First-principles data

crystal & system & functional & remark & result \\
\hline
Ru(C2H5)Cp(CO) adsorbed on Ru(10-11) & - & rev-vdW-DF2 & a bond is so stretched that an adsorbate may be little more than its pieces & net Bader charge of the adsorbate -0.79 e; adsorbate-induced work function change, one adsorbate per 1.59 nm² -0.61 eV; largest harmonic frequency of the adsorbed species 3107 cm-1 \\
SiBr adsorbed on Mo(110) precovered with 14.3 Si per nm² & 1.12 nm² cell & rev-vdW-DF2 & - & net Bader charge of the adsorbate 0.03 e; Δφ on adsorption -0.05 eV; largest harmonic frequency of the adsorbed species 466 cm-1 \\